* pair of bare Cu(111) and, as its reference, amorphous SiO2 with 4.1 OH/nm², initial uptake of WCl5 with no inhibitor, precursor partial pressure 10 Pa: transition-state theory on rev-vdW-DF2//r2SCAN+rVV10 (no better than guessing on published processes) (remark: this method missed its lab check on sticking probabilities; first steps on ideal surfaces, not a film's selectivity; one patch of a glass that a learned potential made; the limits are for a further step that takes 1 s or no time; the slab has a lower form; this approach missed its lab check on selectivity; uptake on Cu(111) may be too high) lower limit of log10 of the uptake rate on Cu(111) over that on SiO2 (400 °C) -0.2, lower limit of log10 of the uptake rate on Cu(111) over that on SiO2 (550 °C) -2.5, upper limit of log10 of the uptake rate on Cu(111) over that on SiO2 (400 °C) 2.0, upper limit of log10 of the uptake rate on Cu(111) over that on SiO2 (550 °C) 2.3